According to MACE-MPA-0 (machine-learned potential), a (11-20)-oriented surface of NiAs-type TiS (4.8 Å slab) has a surface energy γ of 1.11 J m⁻².
At the HSE06 level, the (10-10) surface of Ti6Pb2O (P-3m1) (5.1 Å film) (remark: doubtful: it includes the strain energy of another functional's geometry) shows a surface energy γ of 1.40 J m⁻².
At the MACE-MPA-0 (machine-learned potential) level, a (100)-oriented surface of NdCuAl3 (I4mm) (6.3 Å slab) shows a surface energy γ of 1.23 J m⁻².
According to LDA, the (001) surface of KHg2AlS4 (I222) (12.7 Å film) (remark: doubtful: it includes the strain energy of another functional's geometry) has a surface energy γ of 0.25 J m⁻².
At the r2SCAN+rVV10 level, a (11-20)-oriented surface of SrAg2Te2 (P-3m1) (13.9 Å slab) shows a surface energy γ of 0.52 J m⁻².
At the PBEsol level, the (100) surface of PuRu2Si2 (I4/mmm) (6.1 Å film) shows a surface energy γ of 2.30 J m⁻².
According to HSE06, a (110)-oriented surface of InP (10.4 Å slab) has a surface energy γ of 0.69 J m⁻². Experiment gives the (110) surface of InP (F-43m) a surface energy of 0.86 J/m² (single crystal, (110) face, indentation bend fracture).
At the PBEsol level, a (100)-oriented surface of TaMo2B2 (P4/mbm) (6.1 Å slab) shows a surface energy γ of 3.31 J m⁻².
According to BEEF-vdW, a (100)-oriented surface of SrAg5In (I-4m2) (7.2 Å slab) (remark: doubtful: it includes the strain energy of another functional's geometry) has a surface energy γ of 0.68 J m⁻².
At the r2SCAN level, a (010)-oriented surface of In2AlSb3 (Cm) (8.6 Å slab) (remark: doubtful: it includes the strain energy of another functional's geometry) shows a surface energy γ of 0.40 J m⁻².
According to PET-OMat-S (machine-learned potential), the (10-10) surface of MgRh3In2 (P-3m1) (7.7 Å film) has a surface energy γ of 1.64 J m⁻².
According to HSEsol, the (010) surface of LiPoO2Br (P21/m) (6.1 Å film) (remark: doubtful: it includes the strain energy of another functional's geometry) has a surface energy γ of 0.46 J m⁻².